orthorhombic SrBiCuSe3 (strontium bismuth copper selenide) (space group Cmcm) / SevenNet-l3i5 (machine-learned potential) / E_form -0.9 eV atom⁻¹